DFT results

When GaMe3 adsorbed on amorphous SiO2 with 2.1 OSiMe3 and 2.1 OH per nm² (coverage 0.69 per nm², intact) is calculated with r2SCAN+rVV10 (remark: distant slab atoms move, so it may depend on the cell's size; one small patch, and a learned potential made the glass; the surface is metastable, as it has a lower form), the shortest interfacial Ga-O bond, adsorbate Ga to substrate O is 2.23 angstrom and the largest Δd(Ga-C) on adsorption is 0.020 angstrom. When Al(CH3)3 adsorbed on Rh(211) is calculated with rev-vdW-DF2 (remark: some starts fell apart, so it may be short-lived), the nearest-neighbour Al_ads–Rh_surf distance is 2.41 angstrom, the nearest-neighbour C_ads–Rh_surf distance is 2.20 angstrom, the nearest-neighbour H_ads–Rh_surf distance is 1.97 angstrom and the max. Al-C bond length (adsorbate) is 2.27 angstrom. When BaZrO3 perovskite (stress-free, space group I4/mcm, pseudocubic axes a ≤ b ≤ c) is calculated with PBEsol (remark: the same calculation in r2SCAN+rVV10 missed its lab check; its symmetry isn't settled), the soft-mode frequency along the a axis is 104 cm⁻¹, the ω_soft (E ∥ b) is 104 cm⁻¹, the soft-mode frequency along the c axis is 113 cm⁻¹, the soft-mode fraction of the ionic dielectric tensor component ε_ion,aa is 0.57, the fractional soft-mode contribution to ε_ion along b is 0.57 and the proportion of the ionic dielectric response along c arising from the soft phonon is 0.51. We ran r2SCAN-D4//ωB97X-D3(BJ) on the gas-phase dissociative ionization e⁻ + HtBu-amd → (CH3)2CNHC(CH3)NC(CH3)3 + CH3⁺ + 2 e⁻ (parent molecule: N,N'-di-tert-butylacetamidine) and found that its thermochemical threshold at 0 K is 13.23 eV. We ran HSE06 on r2SCAN geometries on an In atom (bonded to 6 O; 3.51 Å from the defect) at an O vacancy holding one H (charge +1; as H on metal; the missing O was bonded to 1 In, 1 Ga and 2 Zn; nearest metals Zn at 1.8 Å, Zn at 2.1 Å, In at 2.5 Å, Ga at 2.9 Å and Zn at 3.4 Å) in amorphous In-Ga-Zn oxide (In:Ga:Zn = 4:2:3) (remark: such values missed their lab check, which had only other elements; a learned potential made the glass) and found that its ¹¹⁵In quadrupolar coupling constant C_Q is 181 MHz. We ran CCSD(T)//ωB97X-D3(BJ) on the gas-phase dissociative electron attachment e⁻ + BrNO → NBr⁻ (as loosely held pieces) + O (remark: not checked against measurements; a large triples correction) and found that its thermochemical threshold at 0 K is 4.11 eV. When an In atom (bonded to 4 O; to 5 O without the defect; 2.71 Å from the defect) at an O vacancy holding one H (charge +1; as H on metal; the missing O was bonded to 2 In, 1 Ga and 1 Zn; nearest metals Ga at 1.9 Å, Zn at 2.5 Å, In at 2.7 Å, In at 3.1 Å and In at 3.6 Å) in amorphous In-Ga-Zn oxide (In:Ga:Zn = 3:2:1) is calculated with r²SCAN (remark: not checked against measurements; a learned potential made the glass; without the cell's charged background, about 0.2 eV higher per unit of positive charge; with the core hole its sign may differ), the initial-state In 1s core-level binding energy shift relative to the In average in the defect-free film is 0.58 eV and the initial-state In 1s core-level binding energy shift relative to the same atom in the defect-free structure is 0.23 eV. We ran r2SCAN-D4//ωB97X-D3(BJ) on the gas-phase dissociative electron attachment e⁻ + Ag(PMe3) → Ag⁻ + PMe3 (remark: not checked against measurements) and found that its thermochemical threshold at 0 K is -0.56 eV. We ran DD-PBE0 on HSE06 geometries on a silicon monovacancy in zinc-blende Si0.5Ge0.5 (an ordered alloy, charge -1, spin 3/2, about Td symmetry, nucleus: Si with 4 Ge at 2.40 to 2.42 Å, 2.42 Å from the atom with the most spin, mean of 12 alike) (remark: the isotropic part lacks core polarization) and found that its ²⁹Si isotropic hyperfine coupling constant is -7.11 MHz and its anisotropic part b of the silicon-29 hyperfine interaction (where A∥ = a + 2b) is -1.87 MHz. When an O atom (bonded to 3 In and 1 Zn; 3.70 Å from the defect) at interstitial H (charge -1; as a hydroxyl; nearest metals Zn at 2.3 Å, Zn at 2.4 Å, Zn at 2.5 Å, In at 2.5 Å and Zn at 2.7 Å) in amorphous InGaZnO_x (In/Ga/Zn molar ratio 2/1/3) is calculated with r²SCAN (remark: not checked against measurements; a learned potential made the glass; it may ionize in a larger cell; metals trap two of the electrons, and in HSE06 such forms are almost never as stable as charge +1; includes a lasting rearrangement of the glass; without the cell's charged background, about 0.2 eV higher per unit of positive charge; with the core hole its sign may differ), the initial-state O 1s core-level binding energy shift relative to the O average in the defect-free film is -0.01 eV and the initial-state O 1s core-level binding energy shift relative to the same atom in the defect-free structure is 0.02 eV. We ran HSE06 on r2SCAN+rVV10 geometries on Y:ZrO2 (polar Pca2_1, 12.5% cation substitution, adjacent cation planes ⊥ a filled in sequence, compensating vacancies on 3.12% of O sites) (stress-free, Zr28Y4O62 cell) (remark: not checked against measurements; the polar phase is strongly distorted) and found that its theoretical bandgap (counting any defect levels) is 5.3 eV. When gaseous SiH2(NH2)2 (name: diaminosilane) is calculated with binary-encounter-Bethe (BEB) theory on Hartree-Fock orbitals with an ωB97M-V threshold (remark: not checked against measurements), the total electron impact ionisation cross-section at 70 eV is 8.86 Å², the total electron impact ionisation cross-section at 100 eV is 8.60 Å², the total electron impact ionisation cross-section at 200 eV is 6.78 Å², the total electron impact ionisation cross-section at 500 eV is 3.96 Å² and the total electron impact ionisation cross-section at 1000 eV is 2.39 Å². We ran PBEsol on oxygen-vacancy-assisted migration of oxygen-site nitrogen in monoclinic HfO2 in #14 (path: the lowest for long-range travel along one line, charge +1) (remark: a rival form or path lies close; not checked against measurements) and found that its pressure derivative of the migration barrier, dE_m/dP is -3.2 Å3, its strain derivative of the migration barrier for biaxial strain in the (001) plane (tensile positive) is 30 meV/% and its slope of the hopping barrier versus tensile strain for uniaxial loading along [100] is 11 meV/%. When the reaction Al(Me-amd)(CH3)* → Al(CH3)* + Me-amd* on Ru(10-15) (Me-amd: N,N'-dimethylacetamidinate) is calculated with RPBE//rev-vdW-DF2 (remark: this method puts whole depositions too far uphill), the ΔrE for separately adsorbed species is -0.57 eV. We ran a collision-limit estimate on ωB97M-V//PBE0-D3(BJ) on the gas-phase reaction LaCp3(PMe3) → LaCp3 + PMe3 (remark: not checked against measurements) and found that its log10 k∞ (s⁻¹), upper bound, 200 °C is 9.0, its log10 k∞ (s⁻¹), upper bound, 300 °C is 10.7 and its log10 k∞ (s⁻¹), upper bound, 400 °C is 11.9. We ran scalar-relativistic MP2 on an isolated pair of neutral Ar and K atoms (lowest electronic state found, relative to the separate atoms) (remark: not checked against measurements) and found that its E_int at R = 2.8 Å is 0.252 eV, its E_int at R = 3 Å is 0.146 eV, its E_int at R = 3.25 Å is 0.084 eV and its E_int at R = 3.5 Å is 0.053 eV. We ran transition-state theory on rev-vdW-DF2//r2SCAN+rVV10 on the reaction [C5H13O2Si]* + Ru(tmm)(CO)3 → [C5H13O2Si]Ru(tmm)(CO)2* + CO (Ru(tmm)(CO)3 = tricarbonyl(trimethylenemethane)ruthenium) at a full inhibitor layer of trimethoxy(propyl)silane (bound by Si(nPr)(OMe)3 + H* → SiC5H13O2* + CH4O; 1.6 per nm²) on a-Ta2O5 with a surface OH coverage of 4.7 per nm² (1.27 nm² cell, gas at 10 Pa) (remark: not checked against measurements; an unconfirmed saddle; one patch of a glass that a learned potential made; the slab has a lower form; with estimated vibrations) and found that its common logarithm of the net per-site reaction rate in s⁻¹ at 150 °C, competition from other reactions ignored is -16.5, its common logarithm of the net per-site reaction rate in s⁻¹ at 250 °C, competition from other reactions ignored is -13.5 and its common logarithm of the net per-site reaction rate in s⁻¹ at 350 °C, competition from other reactions ignored is -11.3. We ran ωB97M-V/SMD//B3LYP-D4 on the third transition state in the aqueous cleavage of the Si-O bond of SiF3-OSi(OH)2F (a cluster model of SiO2) by HF with H3O⁺ (3 further explicit waters, etchant at 1 mol/L, its parts already together, associative path; at this point: H transfer) and found that its Si–O(leaving group) Wiberg bond index is 0.43, its net atomic charge of the silicon centre from intrinsic atomic orbitals is 2.00 e and its IAO-derived partial atomic charge on the O being displaced is -0.91 e. We ran non-spin-polarized r2SCAN+rVV10//rev-vdW-DF2 in VASP on the reaction SiO* → O* + Si* on Ir(211) (remark: the same calculation in rev-vdW-DF2 missed its lab check; these minima needn't be the lowest) and found that its forward activation energy from the local minimum immediately preceding the transition state is 1.152 eV and its reverse barrier from the local minimum just after the transition state is 0.389 eV. When bis(ethylcyclopentadienyl)ruthenium adsorbed on a full inhibitor layer of benzotriazole (bound by benzotriazole + NH2* → C6H4N3* + NH3; 3.4 per nm²), less one molecule per cell, on amorphous Si3N4 surface with 4.3 NH2 nm⁻² and 4.3 NH nm⁻² (1.16 nm² cell) is calculated with r2SCAN+rVV10 (remark: not checked against measurements; one patch of a glass that a learned potential made; the slab has a lower form), the molecular ΔE_ads (negative for binding) is -1.10 eV. We ran optB86b-vdW on a 5-layer stack of BN in Ab Ba Ab Ba Ab stacking (sites lettered from the bottom, anions in capitals) (remark: not checked against measurements) and found that its ΔV (electrostatic potential averaged over atomic sites, layer 2 − layer 1, counted from the bottom) is 23.9 mV, its ΔV (electrostatic potential averaged over atomic sites, layer 3 − layer 2, counted from the bottom) is 1.2 mV, its ΔV (electrostatic potential averaged over atomic sites, layer 4 − layer 3, counted from the bottom) is -1.2 mV and its ΔV (electrostatic potential averaged over atomic sites, layer 5 − layer 4, counted from the bottom) is -23.9 mV. We ran ωB97M-V//ωB97X-D3(BJ) on gaseous MgHCl (name: chlorohydridomagnesium) and found that its proportion of H 1s character in the vertically ionised molecular orbital is 63 %, its proportion of Cl 3p character in the vertically ionised molecular orbital is 24 %, its proportion of Mg 3s character in the vertically ionised molecular orbital is 10 % and its root-mean-square (RMS) radius of the orbital from which the electron is removed in vertical ionization is 1.9 angstrom. We ran ωB97M-V/SMD//B3LYP-D4 on aqueous Si-Br bond hydrolysis in the halogen-etched Si model cluster SiH(SiH3)2-Br (3 further explicit waters, in pure water, associative path) (remark: this method missed its lab check) and found that its relative Gibbs energy of the pre-reactive complex (25 °C, separated reactants as zero) is 18.0 kJ/mol, its Gibbs free energy of the intermediate (adduct) relative to the separated reactants at 25 °C is 9.0 kJ/mol, its G(TS2) − G(separated reactants) for Si–Br bond breaking with H transfer at 25 °C is 9.3 kJ/mol and its G(product complex) − G(separated reactants) at 25 °C is -4.8 kJ/mol. We ran rev-vdW-DF2 on atomic H adsorbed on Si-terminated tetragonal MoSi2(112) precovered with 7.3 H per nm² (1.24 nm² cell) (remark: this method missed its lab check on clean surfaces) and found that its formation energy w.r.t. H2 gas is -0.28 eV and its shift in adsorption energy vs. the clean surface (positive if weaker) is 0.24 eV.